{"formula": "CaSr₂Ge₂N₂", "sg": "P2₁/m, #11", "xc": "r²SCAN", "main component Vzz of the EFG tensor at Ca [×10²¹ V/m²]": -3.53, "EFG asymmetry (Ca)": 0.93, "absolute value of eQV_zz/h at the calcium nucleus [MHz]": 3.48, "highest NQR transition frequency for Ca [MHz]": 0.677}
{"formula": "NpUSr₂S₆", "sg": "P2₁/c, #14", "xc": "r2SCAN+rVV10", "effective mass of electrons [m₀]": 2.60}